formula; space group; method; bulk modulus [GPa]
HfZrRh6; P4/mmm; PET-OMat-S (machine-learned potential); 217
Na2YAgI5Br; P1; HSE; 11
HfNbSi4C6; Cm; PET-MAD-S 1.6 (machine-learned potential); 188
MgCd2ZnSe4; Pmm2; PET-MAD-S 1.6+D3(BJ) (machine-learned potential); 53